Computed values

When a (11-20) slab of trigonal PdInSn [No. 156] (5.1 Å film) is calculated with DFT-r2SCAN, the calculated Eg is 0.00 eV.

When tetragonal Pb2Sn2TeSe3 [No. 139] is calculated with rev-vdW-DF2, the calculated Eg is 0.00 eV.

When a (110) slab of tetragonal PbSn4Se5 [No. 139] (12.0 Å film) is calculated with rVV10, the calculated Eg is 0.43 eV.

We ran DFT-r2SCAN on a (11-20) film of ScB2 (about 8 Å thick) and found that its calculated Eg is 0.00 eV.